Simulation summary

According to r²SCAN with HSE06 band edges, tungsten replacing niobium (W_Nb) in ferroelectric LN (remark: spin-orbit coupling matters here, and is left out; less sure for a partly filled d or f shell; the host's gap is unsure) has a (0/1+) level relative to the valence band maximum of 4.23 eV and a (0/1+) level's depth below the conduction band minimum of 0.80 eV.
According to rev-vdW-DF2, Ru(OH) adsorbed on Ru(0001) has a shortest bond from adsorbate Ru to surface Ru of 2.36 angstrom, a d_Ru–O of the adsorbed species of 1.88 angstrom and a d_O–H of the adsorbed species of 0.98 angstrom.
According to ωB97M(2) with measured sublimation enthalpies and rev-vdW-DF2's formation energy of the solid, the reaction Ni(CH2CHCH2)Cp(g) + AlI3(g) → NiAl(s) + 8/5 CpH(g) + 13/10 I2(g) + 2/5 HI(g) (remark: the same calculation in ωB97M-V missed its lab check) has a 298 K reaction enthalpy of 2.92 eV.
According to rev-vdW-DF2, the band of the rock of NH2 bonded to two Si (one mode per cell) at the reacting site before the step N-MoCl4* + NH3 → N-MoCl3(NH2)* + HCl (earlier: MoCl5 binds at N-H and loses Cl as HCl; one surface proton had also moved) on β-Si3N4(0001) surface terminated with 6.0 NH2 and 6.0 NH per nm² (cell covering 1.5 square nanometres) (remark: such values missed their lab check in r2SCAN+rVV10; less sure, as it couples to atoms that were held) has a harmonic vibrational wavenumber ν̃ of 741 cm^-1.
According to BEEF-vdW on rev-vdW-DF2 geometries, an ordered monolayer of the phosphonic acid C8H19O3P (R-PO(OH)2 → RPO3H* + H*, R = octyl, H* on a surface anion) on bare rutile TiO2(110) (1-molecule cell, 2.61 molecules/nm²) (remark: not checked against measurements; sensitive to the slab's thickness) has a ΔE_rxn per molecule (vs uncoated surface + gas, negative if favourable) of -2.40 eV.
At the r2SCAN meta-GGA level, an O atom (neighbours Zn at 1.97 Å (which has 4 O), In at 2.02 Å (4 O), In at 2.23 Å (6 O), In at 2.48 Å (6 O); 2.42 Å from the defect) at an O vacancy (charge +1; the missing O was bonded to 2 In and 2 Zn; nearest metals Zn at 1.8 Å, Zn at 1.9 Å, In at 2.0 Å, In at 2.4 Å and Ga at 3.7 Å) in amorphous In-Ga-Zn oxide (In:Ga:Zn = 2:1:1) (remark: a learned potential made the glass; it may ionize in a larger cell; this form is never the stable one in HSE06) shows an integrated s spin density within the atom's PAW sphere of 0.005 electrons and an on-site p spin magnetisation within the PAW radius of 0.042 electrons.
According to HSE06//r²SCAN+rVV10, the reaction 1/2 Cl2(g) → Cl(surface) on Cl adsorbed on clean Si(100)-p(2×2) with tilted dimers, 6.8 atoms/nm² (simulation cell with a 1.18 nm² cross-section parallel to the surface) (remark: r2SCAN+rVV10 missed its lab check on metals) has an average reaction energy from zero to this coverage of -2.67 eV and a mean ΔE_rxn from 5.1 nm⁻² up to this coverage of -2.66 eV.
According to B2GP-PLYP-D3(BJ)//ωB97X-D3(BJ), the gas-phase dissociation FeCp2 → FeCp + Cp (remark: not checked against measurements; a ground state's spin is unsure) has a bond strength (BDE, 0 K) of 4.75 eV.
According to DD-RSH-CAM, Ti on In's site in InAl7N8 in Cm (an ordered alloy) has a shortest Ti–N separation, defect charge +1 of 1.90 angstrom, a Ti dopant offset from the lattice site at q = +1 of 0.03 angstrom, a shortest Ti–N separation, defect charge 0 of 1.98 angstrom and a Ti dopant offset from the lattice site at q = 0 of 0.06 angstrom.
At the r²SCAN + defect scattering theory level, a substitutional zinc impurity (Zn_Mo) in molybdenum (Mo) in Im-3m shows a Δρ_0/c in the dilute limit of 5.40 μΩ cm per at.%.
At the r²SCAN+rVV10 level, an R-type MoS2 homobilayer switching from AbA BcB to AbA CaC stacking by interlayer sliding (stacking written from the bottom layer up, anion sites capitalized) (remark: not checked against measurements) shows a shear domain-wall energy per unit length in the FK model of 0.918 eV/nm, a Frenkel-Kontorova tensile soliton energy of 1.499 eV/nm and a tensile domain wall width (Frenkel-Kontorova model) of 6.73 nm.
According to rev-vdW-DF2//r²SCAN+rVV10, the reaction La* + 3 Cl* + 2 NH3(g) → La vacancy + LaCl3(NH3)2(g) at a top La atom (originally bonded to 8 Cl) on LaCl3(10-10) (1.96 nm² cell) (remark: not checked against measurements) has a total reaction energy per atom removed of 2.34 eV.
At the DFT-LDA level, rutile TiO2 with 1 Mg for Ti and 1 O vacancy in 8 formula units (lowest arrangement found, (001) film at 0% biaxial strain, space group Cm, the ideal rutile cell's axes a ≤ b) (remark: not checked against measurements; undoped rutile TiO2 comes out much too soft; includes local shifts around the defects) shows an average polar shift of Ti in the a direction of 0.004 angstrom, a polar displacement parallel to b averaged over titanium sites of 0.004 angstrom and a mean Ti polar displacement along the c axis of 0.094 angstrom.
At the HSE06 on r²SCAN geometries level, an O atom (bonded to 1 In, 1 Ga and 1 Zn; 3.46 Å from the defect) at an O vacancy holding two H (charge +2; as one H on metal and a hydroxyl; the missing O was bonded to 1 Ga and 2 Zn; nearest metals Ga at 1.8 Å, Zn at 2.5 Å, Zn at 2.8 Å, In at 3.1 Å and Ga at 3.7 Å) in amorphous InGaZnO4 of low density (4.75 g/cm³) (remark: such values missed their lab check; a learned potential made the glass) shows a ¹⁷O quadrupolar coupling constant C_Q of 4.81 MHz.
At the LAK + Boltzmann transport with a constant relaxation time level, full-Heusler Ni2ZrGa (r2SCAN-relaxed structure) (remark: the same calculation in r2SCAN missed its lab check on Hall coefficients for a constant mean free path; the lattice has imaginary phonons at 295 K in one or more functionals; the mean Hall coefficient's sign depends on the scattering that is assumed) shows a low-field Hall coefficient R_0 at T = 295 K of 0.427 ×10⁻¹⁰ m³/C.
At the transition-state theory on ωB97M-V//r²SCAN+rVV10 level, the reaction O-H* + PH3 → O-PH2* + H2 on amorphous HfO2 film surface with an areal OH density of 6.7/nm² (in-plane cell area 1.19 nm², pressure of the gas 10 Pa) (remark: r2SCAN+rVV10 missed its lab check on sticking probabilities; a lower path may exist; one patch of a glass that a learned potential made; with estimated vibrations) shows a log10 of the net rate per site in s⁻¹ at 150 °C, for this reaction in the absence of competing ones of -23.4, a log10 of the net rate per site in s⁻¹ at 250 °C, for this reaction in the absence of competing ones of -18.8, a log10 of the net rate per site in s⁻¹ at 350 °C, for this reaction in the absence of competing ones of -15.6 and a log10 of the net rate per site in s⁻¹ at 450 °C, for this reaction in the absence of competing ones of -13.3.
At the ωB97M-V/C-PCM//B3LYP-D4 level, the oxidation of the Si–Si bond in the silicon cluster model SiH2(OH)–Si(OH)3 by aqueous peracetic acid (with 3 extra water molecules treated explicitly, 1 mol L⁻¹ etchant, oxidation via a multistep mechanism) (remark: this method missed its lab check; the change with temperature is unreliable) shows a log10 of the Eyring rate constant per bond (s⁻¹) at 80 °C and 1 M etchant of -1.8.
According to PBEsol on HSE06 geometries, the oxygen self-interstitial (O_i) in alpha-quartz silicon dioxide (charge +1, spin 1/2, about C1 symmetry, nucleus: O with 2 Si at 1.58 to 1.64 Å, 3.34 Å from the atom with the most spin) has a ¹⁷O A_iso of -0.61 MHz, an axial component of the ¹⁷O hyperfine tensor, (A∥ − A_iso)/2 of -4.90 MHz, a nuclear quadrupole coupling constant of ¹⁷O of -5.15 MHz and a N↑ − N↓ in the atom's Voronoi cell of 0.028 electrons.
According to r2SCAN meta-GGA, Pt on Ti's site in TiN in Fm-3m (rich limits set by the pure elements or spontaneous vacancies, ignoring other compounds) (remark: not checked against measurements) has a solution energy of Pt under Ti-rich conditions, relative to bulk Pt of 6.61 eV and a solution energy of Pt under N-rich conditions, relative to bulk Pt of 4.40 eV.
At the r²SCAN+rVV10 level, the reaction Hf(acac)2* + 2 F* → HfF2(acac)2(g) at the added Hf atom (originally bonded to 6 F) on HfF4(100) with one added HfF4 unit (simulation cell with a 1.52 nm² cross-section parallel to the surface) (remark: not checked against measurements) shows an energy change on desorption of the etch product of 3.13 eV.
According to rev-vdW-DF2, an adlayer of CH3O on Ni-terminated δ-Ni2Si(100) (axes b < a < c) (1.05 nm² cell) (remark: not checked against measurements; the surface itself rearranges; at best metastable in rev-vdW-DF2) has an average formation energy ΔE_form per adsorbed species at 11.5 adsorbates/nm², with gaseous CH4, H2O and H2 as references of 1.12 eV.
According to r²SCAN+rVV10, (0001)-oriented wurtzite Al0.67Sc0.33N between short-circuited titanium-terminated TiN(111) electrodes (8 cation planes thick, ordered alloy with zigzag chains of the rarer cation, rock-salt TiN strained to fit the film, single domain, with 1/3 N added for each outermost cation at its top interface, polarized toward the top interface, planes counted from the interface that the polarization points away from) (remark: not checked against measurements; the electrode is strained by up to 5.6%) has a plane-resolved DOS at E = E_F in cation plane no. 1 of 0.061 per eV per cation, a plane-resolved DOS at E = E_F in cation plane no. 2 of 0.0070 per eV per cation, a plane-resolved DOS at E = E_F in cation plane no. 3 of 0.00079 per eV per cation, a plane-resolved DOS at E = E_F in cation plane no. 4 of 0.00011 per eV per cation, a plane-resolved DOS at E = E_F in cation plane no. 5 of 0.00014 per eV per cation and a plane-resolved DOS at E = E_F in cation plane no. 6 of 0.00085 per eV per cation.
According to DD-RSH-CAM, Sn on Te's site in alpha-TeO2 in P41212 has a shortest Sn–O separation, defect charge 0 of 1.92 angstrom, a Sn dopant offset from the lattice site at q = 0 of 0.41 angstrom, a shortest Sn–O separation, defect charge -2 of 2.09 angstrom and a Sn dopant offset from the lattice site at q = -2 of 0.23 angstrom.
At the ωB97M-V//ωB97X-D3(BJ) level, the gas-phase dissociation AlMe(AsH3)⁺ → AlMe⁺ + AsH3 (remark: not checked against measurements) shows an energy of dissociation at 0 K of 0.96 eV.